* ZnO (P63mc) with Y on 6.25% of the Zn sites (2.6×10²¹ cm⁻³), periodic array of neutral dopants, at the undoped r2SCAN lattice: r2SCAN (remark: not checked against measurements) mean linear lattice strain if the cell were freed 1.192 %, lattice strain along c if the cell were freed 0.671 %, lattice strain perpendicular to c if the cell were freed 1.453 %, linear lattice strain per dopant density 4.51 Å³, calculated change in the band gap from the dopants' lattice strain alone -0.044 eV
* B-doped SiGe (F-43m, 7.3×10²⁰ cm⁻³, 3.12% of Ge sites substituted), ordered alloy supercell, periodic charge-neutral doping, pristine r2SCAN lattice constants: r2SCAN (remark: not checked against measurements) mean linear lattice strain if the cell were freed -0.523 %, linear lattice strain per dopant density -7.14 Å³, calculated change in the band gap from the dopants' lattice strain alone -0.024 eV
* O-site-doped ZnO (P63mc, [Se]/([Se]+[O]) = 2.78%, N_Se = 1.2×10²¹ cm⁻³), periodic dopants in the neutral charge state, lattice vectors of the r2SCAN-relaxed undoped host: r2SCAN (remark: not checked against measurements) mean linear lattice strain if the cell were freed 0.609 %, lattice strain along c if the cell were freed 0.640 %, lattice strain perpendicular to c if the cell were freed 0.594 %, linear lattice strain per dopant density 5.18 Å³, calculated change in the band gap from the dopants' lattice strain alone -0.028 eV
* crystalline InGaZnO4 (R3m) containing 4.9×10²⁰ cm⁻³ of substitutional Zr on 4% of the Ga positions, crystal with separate Ga and Zn layers, periodically repeated neutral dopants, lattice parameters fixed at the undoped r2SCAN values: r2SCAN (remark: not checked against measurements) mean linear lattice strain if the cell were freed 0.227 %, lattice strain along c if the cell were freed 0.222 %, lattice strain perpendicular to c if the cell were freed 0.230 %, linear lattice strain per dopant density 4.64 Å³, calculated change in the band gap from the dopants' lattice strain alone -0.026 eV
* 2H-MoS2 (P63/mmc) with P on 6.25% of the S sites (2.3×10²¹ cm⁻³), bulk layered crystal, periodic array of neutral dopants, at the undoped r2SCAN+rVV10 lattice: r2SCAN+rVV10 (remark: not checked against measurements) mean linear lattice strain if the cell were freed -0.296 %, lattice strain along c if the cell were freed -1.716 %, lattice strain perpendicular to c if the cell were freed 0.414 %, linear lattice strain per dopant density -1.28 Å³, calculated change in the band gap from the dopants' lattice strain alone -0.100 eV
* InGaZnO4 (space group R3m) doped with 1.4×10²¹ cm⁻³ Ti on 11.1% of the Ga sites, crystal with separate Ga and Zn layers, periodically repeated neutral dopants, lattice parameters fixed at the undoped r2SCAN values: r2SCAN (remark: not checked against measurements) mean linear lattice strain if the cell were freed 0.305 %, lattice strain along c if the cell were freed 0.254 %, lattice strain perpendicular to c if the cell were freed 0.330 %, linear lattice strain per dopant density 2.23 Å³, calculated change in the band gap from the dopants' lattice strain alone -0.034 eV
* Ga-doped SiGe (F-43m, 7.3×10²⁰ cm⁻³, 3.12% of Si sites substituted), ordered alloy supercell, periodic charge-neutral doping, pristine r2SCAN lattice constants: r2SCAN (remark: not checked against measurements) mean linear lattice strain if the cell were freed 0.065 %, linear lattice strain per dopant density 0.89 Å³, calculated change in the band gap from the dopants' lattice strain alone 0.003 eV
* Si-doped InAs (F-43m, 2.8×10²⁰ cm⁻³, 1.56% of As sites substituted), periodic doping with neutral atoms, cell held at the pristine r2SCAN+rVV10 size and shape: r2SCAN (remark: not checked against measurements) mean linear lattice strain if the cell were freed -0.017 %, linear lattice strain per dopant density -0.61 Å³, calculated change in the band gap from the dopants' lattice strain alone 0.003 eV
* Zn-site-doped ZnO (P63mc, [Lu]/([Lu]+[Zn]) = 2.78%, N_Lu = 1.2×10²¹ cm⁻³), periodic dopants in the neutral charge state, lattice vectors of the r2SCAN-relaxed undoped host: r2SCAN (remark: not checked against measurements) mean linear lattice strain if the cell were freed 0.416 %, lattice strain along c if the cell were freed 0.219 %, lattice strain perpendicular to c if the cell were freed 0.515 %, linear lattice strain per dopant density 3.54 Å³, calculated change in the band gap from the dopants' lattice strain alone -0.015 eV
* diamond-structure Si (Fd-3m) in which In replaces 1.85% of the atoms (N_In = 9.2×10²⁰ cm⁻³), periodic dopants in the neutral charge state, lattice vectors of the r2SCAN-relaxed undoped host: r2SCAN mean linear lattice strain if the cell were freed 0.365 %, linear lattice strain per dopant density 3.98 Å³
* cubic SiC (3C, F-43m) doped with 7.6×10²⁰ cm⁻³ As (1.56% of the Si sites), periodic dopants in the neutral charge state, lattice vectors of the r2SCAN-relaxed undoped host: r2SCAN (remark: not checked against measurements) mean linear lattice strain if the cell were freed 0.046 %, linear lattice strain per dopant density 0.61 Å³, calculated change in the band gap from the dopants' lattice strain alone 0.001 eV
* 3C-SiC (F-43m) containing 3.0×10²¹ cm⁻³ of substitutional B_Si (6.25% of the Si sublattice), periodic dopants in the neutral charge state, lattice vectors of the r2SCAN-relaxed undoped host: r2SCAN (remark: not checked against measurements) mean linear lattice strain if the cell were freed -0.634 %, linear lattice strain per dopant density -2.10 Å³, calculated change in the band gap from the dopants' lattice strain alone -0.012 eV
* Pb-doped SiGe (F-43m, 7.3×10²⁰ cm⁻³, 3.12% of Ge sites substituted), ordered alloy supercell, periodic charge-neutral doping, pristine r2SCAN lattice constants: r2SCAN (remark: not checked against measurements) mean linear lattice strain if the cell were freed 0.338 %, linear lattice strain per dopant density 4.61 Å³, calculated change in the band gap from the dopants' lattice strain alone 0.016 eV
* β-Ga2O3 (C2/m) with Si on 2.5% of the Ga sites (9.5×10²⁰ cm⁻³), periodic array of neutral dopants, site beside 4 O, at the undoped r2SCAN lattice: r2SCAN (remark: not checked against measurements) mean linear lattice strain if the cell were freed 0.065 %, lattice strain along a if the cell were freed 0.261 %, lattice strain along b if the cell were freed -0.040 %, lattice strain normal to a and b if the cell were freed -0.026 %, linear lattice strain per dopant density 0.68 Å³, calculated change in the band gap from the dopants' lattice strain alone -0.016 eV
* InGaZnO4 (space group R3m) doped with 1.4×10²¹ cm⁻³ Sn on 11.1% of the Ga sites, crystal with separate Ga and Zn layers, periodically repeated neutral dopants, lattice parameters fixed at the undoped r2SCAN values: r2SCAN (remark: not checked against measurements) mean linear lattice strain if the cell were freed 0.553 %, lattice strain along c if the cell were freed 0.380 %, lattice strain perpendicular to c if the cell were freed 0.639 %, linear lattice strain per dopant density 4.06 Å³, calculated change in the band gap from the dopants' lattice strain alone -0.060 eV
* P42/mnm phase of SnO2 containing 1.7×10²¹ germanium atoms per cm³ in place of 6.25% of its tin atoms, periodic dopants in the neutral charge state, lattice vectors of the r2SCAN-relaxed undoped host: r2SCAN (remark: not checked against measurements) mean linear lattice strain if the cell were freed -0.489 %, lattice strain along c if the cell were freed -0.605 %, lattice strain perpendicular to c if the cell were freed -0.430 %, linear lattice strain per dopant density -2.83 Å³, calculated change in the band gap from the dopants' lattice strain alone 0.175 eV